DFT results

With PBEsol, we obtain for the (10-1) face of monoclinic Ga2Y4O (P21/m, monoclinic) a surface energy of 1.01 J m⁻². With r2SCAN+rVV10, we obtain for the (10-14) face of rhombohedral Na2N2F (R-3m, rhombohedral) a surface energy of 0.36 J m⁻². With r2SCAN, we obtain for the (10-1) face of triclinic Mn3Fe3P4O16 (P-1, triclinic) a surface energy of 0.72 J m⁻². With r2SCAN+rVV10, we obtain for the (11-20) face of hexagonal ZnSr2SbP (P-6m2, hexagonal) a surface energy of 0.33 J m⁻².